Calculated properties

HSE06 hybrid DFT run on LiPdCu6 (P4/nmm), 2 + 2 superlattice finished: formation energy = -0.09 eV/atom
HSE06 hybrid DFT run on tetragonal CePtSi (I4_1md) finished: formation energy = -1.24 eV/atom
PET-OMat-S (machine-learned potential) run on orthorhombic CaLaCu2Ge4 (Amm2) finished: formation energy = -0.53 eV/atom
r2SCAN meta-GGA run on trigonal ordered PdPtSi0.5Ge0.5 (P3m1), (1,1) superlattice finished: formation energy = -0.59 eV/atom
MACE-MPA-0 (machine-learned potential) run on tetragonal HfGeO4 (I4_1/amd) finished: formation energy = -2.76 eV/atom
rev-vdW-DF2 run on trigonal ordered Ga0.5Al0.25In0.25Se0.5S0.5 (P3m1), (2,2) superlattice finished: formation energy = -0.67 eV/atom
optPBE-vdW run on tetragonal VGe2 (I4/mmm) finished: formation energy = -0.06 eV/atom
DFT (PBEsol) run on Hf2IrPdSi2 (P21/c), 2 + 2 superlattice finished: formation energy = -1.07 eV/atom
DFT (PBEsol) run on tetragonal SrMg2SnGe (I4mm), (1,1) superlattice finished: formation energy = -0.47 eV/atom
r2SCAN meta-GGA run on Ti4Ni3Pt3 (C2/m), 2 + 2 superlattice finished: formation energy = -0.70 eV/atom
r2SCAN meta-GGA run on orthorhombic Cs2Tl2NiPdSe4 (Pmm2), (1,1) superlattice finished: formation energy = -0.69 eV/atom
r2SCAN meta-GGA run on monoclinic VIr2 (C2/m) finished: formation energy = -0.45 eV/atom
HSE06 hybrid DFT run on Al2SbAs (P-6m2), 3 + 3 superlattice finished: formation energy = -0.15 eV/atom
RPA@r2SCAN run on tetragonal MnOF2 (P4/mmm) finished: formation energy = -1.92 eV/atom
AM05 run on orthorhombic ZrTiSi (Pma2), (2,2) superlattice (remark: doubtful: it includes the strain energy of another functional's geometry) finished: formation energy = -0.67 eV/atom
SCAN run on hexagonal PtTe (P6_3/mmc) finished: formation energy = -0.30 eV/atom
r2SCAN meta-GGA run on orthorhombic Ta4VW (Pmmm), (1,1) superlattice finished: formation energy = -0.01 eV/atom
mBEEF run on tetragonal Sc2Ni8ZnAu (P-4m2), (2,2) superlattice (remark: doubtful: it includes the strain energy of another functional's geometry) finished: formation energy = -0.42 eV/atom
DFT-LDA run on monoclinic ordered Na2Si0.5Ge0.5O3 (Cm), (1,1) superlattice finished: formation energy = -2.34 eV/atom
DFT (PBEsol) run on Sr2SbBr (R-3m) finished: formation energy = -1.51 eV/atom
r2SCAN meta-GGA run on rhombohedral ordered Zr0.5Ti0.5Ir3 (R-3m), (2,2) superlattice finished: formation energy = -0.80 eV/atom
DFT-LDA run on BaSrNi2S6 (P-3m1), 2 + 2 superlattice (remark: doubtful: it includes the strain energy of another functional's geometry) finished: formation energy = -1.03 eV/atom
DFT (PBEsol) run on monoclinic Ag2ScAlO4 (P2/m), (3,3) superlattice finished: formation energy = -2.14 eV/atom
DFT-LDA run on tetragonal ordered TiMoGe0.5Si0.5 (P4mm) (remark: doubtful: it includes the strain energy of another functional's geometry) finished: formation energy = -0.32 eV/atom